Computed values

SrBe2P2 (space group I4/mmm), (101) surface, 10.5 Å film by r2SCAN meta-GGA -> ionization potential 5.00 eV
BiCa2CdSb(100) surface (space group Cmc21, #36), 7.0 Å thick film by HISS -> ionization potential 4.34 eV